Computed values

the gas-phase reaction Nb(NtBu)(OMe)3 → Nb(NtBu)(OMe)2 + OMe was studied in a collision-limit estimate on ωB97M(2)//PBE0-D3(BJ) (remark: not checked against measurements), where its log10 of an upper bound on the high-pressure rate constant in s⁻¹ (200 °C) equals -28.7, its log10 of an upper bound on the high-pressure rate constant in s⁻¹ (300 °C) equals -20.2 and its log10 of an upper bound on the high-pressure rate constant in s⁻¹ (400 °C) equals -14.1.